Simulation summary

Sc3CuZn3Si2 [P31m, No. 157], neutral Zn-on-Si antisite (Zn_{Si}), 27-atom cell, chemical potentials of the pure elements / MACE-MPA-0 (machine-learned potential) / ΔE_f 0.97 eV
Pb5SnS3Se3 [Pm, No. 6], neutral Sn-on-Se antisite (Sn_{Se}) (site 3 of 3), 24-atom cell, chemical potentials of the pure elements / r2SCAN / ΔE_f 2.61 eV
SrRhAs [P63/mmc, No. 194], neutral As-site vacancy (V_{As}), 24-atom cell, chemical potentials of the pure elements / PET-OMat-S (machine-learned potential) / ΔE_f 2.86 eV
SrMg5Zn2 [Immm, No. 71], neutral Mg-site vacancy (V_{Mg}) (9-fold site), 24-atom cell, chemical potentials of the pure elements / r2SCAN / ΔE_f 1.17 eV
YZr2Zn [P4mm], neutral Zr vacancy (next to 1 Y, 4 Zn and 8 Zr), 32-atom cell, from the pure elements / HSE06 (remark: doubtful: it includes the strain energy of another functional's geometry) / ΔE_f 2.10 eV
CrAu3 [I4/mmm, No. 139], neutral native Cr interstitial (Cr_{i}), 32-site supercell, μ_Cr at the Cr-rich limit / PBEsol / ΔE_f 3.02 eV
MgCd3SeTe3 [P3m1, No. 156], neutral Te-on-Cd antisite (Te_{Cd}) (next to 1 Se and 3 Te), 32-atom cell, chemical potentials of the pure elements / HSE06 (remark: doubtful: it includes the strain energy of another functional's geometry) / ΔE_f 2.74 eV
HfTa3Si2 [Fmm2], neutral Hf vacancy, 36-atom cell, from the pure elements / MS0 (remark: doubtful: it includes the strain energy of another functional's geometry) / ΔE_f 3.65 eV
MgSc2Br6 [C2/m, No. 12], neutral Sc-site vacancy (V_{Sc}), 27-atom cell, chemical potentials of the pure elements / HSE06+D3(BJ) (remark: doubtful: it includes the strain energy of another functional's geometry) / ΔE_f 0.02 eV
Ba2TiMoO6 [Fm-3m], neutral Mo vacancy, 40-atom cell, from the pure elements / vdW-DF3-opt2 (remark: doubtful) / ΔE_f 3.64 eV
Ba2Ag3ZnAl4 [P-4m2, No. 115], neutral Al-site vacancy (V_{Al}) (site 1 of 3), 30-atom cell, chemical potentials of the pure elements / HSE06 (remark: doubtful: it includes the strain energy of another functional's geometry) / ΔE_f 0.77 eV
BaCaZnIn [F-43m, No. 216], neutral H interstitial (H_{i}), 32-atom cell, chemical potentials of the pure elements / SOGGA (remark: doubtful: it includes the strain energy of another functional's geometry) / ΔE_f -0.33 eV
In2SnGeTe4 [P2/m], neutral Sn-on-Ge antisite, 32-atom cell, from the pure elements / PBEsol / ΔE_f -0.39 eV
Cd5Zn3Se8 [Cm, No. 8], neutral native Zn interstitial (Zn_{i}), 32-atom cell, chemical potentials of the pure elements / PET-OMAD-S+D3(BJ) (machine-learned potential) / ΔE_f 1.63 eV
YMnCrSi2 [I-4m2, No. 119], neutral Cr-site vacancy (V_{Cr}), 25-atom cell, chemical potentials of the pure elements / PET-OMat-S (machine-learned potential) / ΔE_f 1.41 eV
Rb2P3 [Fmmm, No. 69], neutral P-site vacancy (V_{P}) (site 1 of 2), 30-site supercell, μ_P at the P-rich limit / SevenNet-l3i5+D3(BJ) (machine-learned potential) / ΔE_f -0.07 eV